Calculated properties

Task: estimate the r2SCAN+rVV10 result for the (110) surface of Ba2CdTaO6 (Fm-3m, no. 225).
Answer: surface energy 1.12 J/m2

Q: What does r2SCAN meta-GGA give for the (100) surface of K7NaNb8O16F16 (P1)?
A: The surface energy is 0.20 J/m2.

Q: What does r2SCAN meta-GGA give for the (001) surface of Hf3Be2C4 (C2/c, no. 15)?
A: The surface energy is 2.00 J/m2.

Task: estimate the r2SCAN meta-GGA result for the (0001) surface of Ta3N (R-3c).
Answer: surface energy 2.81 J/m2

Q: What does r2SCAN+rVV10 give for the (114) surface of CsPdH3 (Immm)?
A: The surface energy is 0.27 J/m2.

Task: estimate the r2SCAN meta-GGA result for the (110) surface of Mn6AlSi (P4/mmm).
Answer: surface energy 2.07 J/m2

Task: estimate the r2SCAN meta-GGA result for the (100) surface of NaCa2PbSe3Br (Pmmm).
Answer: surface energy 0.40 J/m2

Task: estimate the r2SCAN meta-GGA result for the (102) surface of TiRu4BeSi2 (I41/amd, no. 141).
Answer: surface energy 2.49 J/m2

Q: What does r2SCAN meta-GGA give for the (112) surface of ZrAg2 (I4/mmm, no. 139)?
A: The surface energy is 1.57 J/m2.

Q: What does r2SCAN meta-GGA give for the (301) surface of CaGdTiNbO7 (Imma, no. 74)?
A: The surface energy is 1.25 J/m2.

Task: estimate the r2SCAN meta-GGA result for the (10-12) surface of CoNi2Si6 (P-3m1, no. 164) (no spin).
Answer: surface energy 1.48 J/m2

Task: estimate the r2SCAN meta-GGA result for the (102) surface of Al2SnSe (I-42d, no. 122).
Answer: surface energy 0.62 J/m2

Task: estimate the r2SCAN+rVV10 result for the (021) surface of Rb3Cu5Se5 (C2221, no. 20).
Answer: surface energy 0.34 J/m2

Task: estimate the r2SCAN meta-GGA result for the (10-11) surface of BaSr3In6Ga2Ge15 (R3) (remark: may be polar).
Answer: surface energy 0.69 J/m2

Q: What does r2SCAN meta-GGA give for the (21-31) surface of Si13C14P (R3, no. 146)?
A: The surface energy is 3.24 J/m2.

Q: What does r2SCAN meta-GGA give for the (102) surface of Cs3Sc(BO3)2 (P21)?
A: The surface energy is 0.26 J/m2.

Q: What does DFT (PBEsol) give for the (100) surface of Mg3GaO (Pm-3m)?
A: The surface energy is 0.88 J/m2.

Task: estimate the r2SCAN meta-GGA result for the (310) surface of CaAgI3 (C2/c, no. 15).
Answer: surface energy 0.11 J/m2

Task: estimate the r2SCAN meta-GGA result for the (100) surface of MgTiNi2Bi2 (I-42d, no. 122) (no spin).
Answer: surface energy 1.29 J/m2

Task: estimate the r2SCAN+rVV10 result for the (210) surface of CsBaAsSe4 (Pnma, no. 62).
Answer: surface energy 0.31 J/m2

Q: What does r2SCAN meta-GGA give for the (10-10) surface of LiPdGa (P-3m1, no. 164)?
A: The surface energy is 0.98 J/m2.

Task: estimate the r2SCAN+rVV10 result for the (100) surface of AgAuGa2Te4 (I-4, no. 82).
Answer: surface energy 0.56 J/m2

Task: estimate the r2SCAN meta-GGA result for the (110) surface of MgHgZn2S4 (I-42m, no. 121).
Answer: surface energy 0.49 J/m2

Q: What does r2SCAN meta-GGA give for the (40-1) surface of ScAl3O6 (Cm, no. 8)?
A: The surface energy is 1.16 J/m2.

Q: What does r2SCAN+rVV10 give for the (10-1) surface of Na2InGaSn4 (P21, no. 4) (remark: may be polar)?
A: The surface energy is 0.73 J/m2.

Q: What does r2SCAN meta-GGA give for the (11-22) surface of TiSn (P63/mmc, no. 194)?
A: The surface energy is 1.05 J/m2.

Task: estimate the r2SCAN+rVV10 result for the (010) surface of ThTe2S (Cmcm, no. 63).
Answer: surface energy 0.20 J/m2

Task: estimate the r2SCAN meta-GGA result for the (102) surface of RbAu2Ga (Pmna).
Answer: surface energy 0.39 J/m2

Q: What does r2SCAN meta-GGA give for the (100) surface of Li6ScGaN4 (I213) (remark: perhaps lowered by a distortion)?
A: The surface energy is 1.77 J/m2.

Q: What does r2SCAN meta-GGA give for the (10-2) surface of Zn3Be2Te5 (C2, no. 5)?
A: The surface energy is 0.36 J/m2.

Q: What does r2SCAN meta-GGA give for the (010) surface of TiV2B4 (Immm, no. 71)?
A: The surface energy is 4.01 J/m2.

Q: What does r2SCAN meta-GGA give for the (112) surface of Nb3W (Pmma)?
A: The surface energy is 2.49 J/m2.